Simulation summary

crystal	symmetry	system	observed	theory	remark	result
CuHfRhZn	I-4m2	-	-	DFT (PBEsol)	-	density of states within about 0.2 eV of the Fermi level 0.412 states/eV per atom; mean Fermi velocity 2.474 10⁵ m/s
ordered W0.5Mo0.5O3	R3m	-1% biaxial strain parallel to (0001)	-	DFT (r2SCAN)	-	energy relative to the unstrained cell 2.352 meV/atom; mean in-plane stress, positive in tension -2.450 GPa
Au2GeMnSe4	I-42m	-	-	hybrid DFT (HSE06)	-	energy of formation -0.32 eV per atom
AuCr2Ni	P4/mmm	uniaxial strain ∥ [110]: +1.2%	-	hybrid DFT (HSE06)	doubtful	energy relative to the unstrained cell 0.450 meV/atom; uniaxial stress, positive in tension 0.890 GPa
CoCuSe4Sn	Imma	+2% biaxial strain parallel to (001)	-	hybrid DFT (HSE06)	-	lattice constant a 7.524 Å; lattice constant b 7.689 Å; lattice constant c 10.33 Å; density 6.193 g/cm³; mean distance to the nearest neighbour 2.471 Å; shortest distance from Se to its first shell of neighbours 2.417 Å
Hg3MgS2Se2	R3m	-1% biaxial strain parallel to (0001)	-	DFT (PBEsol)	-	energy relative to the unstrained cell 1.539 meV/atom; mean in-plane stress, positive in tension -0.907 GPa
Cu2S2SiTe2Zn	C2	-	-	DFT (r2SCAN)	-	onset of strong absorption (10 per μm) 2.162 eV; reflectance at 589 nm 30.82 %; refractive index at 589 nm 3.441; extinction coefficient at 589 nm 0.419; refractive index at 193 nm 2.040; extinction coefficient at 193 nm 2.097
Nb4Zn3	P6/mmm	-	-	DFT (r2SCAN)	-	volume 16.1 Å³ per atom
CaFeSb2	P4/nmm	-	-	DFT (r2SCAN)	-	density of states within about 0.2 eV of the Fermi level 0.456 states/eV per atom; largest spin moment on one atom 2.908 μB
NaO3Ru	R-3c	-	-	DFT (PBEsol)	not the ground state	net moment 0.13 μB per atom
Fe5Ni3	I4/mmm	-	-	DFT (PBEsol)	without LO-TO splitting	top optical phonon 278 cm⁻¹
Bi2Cd4O	I4/mmm	in the Ca4Bi2O lattice	-	DFT (r2SCAN)	-	mean distance to the nearest neighbour 2.689 Å; mean distance from the Cd site to its first shell of neighbours 2.443 Å
rock-salt indium nitride	-	-	InN (phase not stated): band gap 0.7 eV (approximate, revised value)	HSEsol	-	calculated band gap 1.20 eV
C12H16Cl4N2O6Pt	P-1	at p = 4 GPa	-	rVV10	doubtful	hole mass (harmonic mean over directions) 4.981 m_e
SnZn3	Pm-3m	-	-	DFT (r2SCAN)	-	volume 17.6 Å³ per atom
vanadium monotelluride	Cmcm	-	-	DFT-LDA	-	largest spin moment on one atom 1.891 μB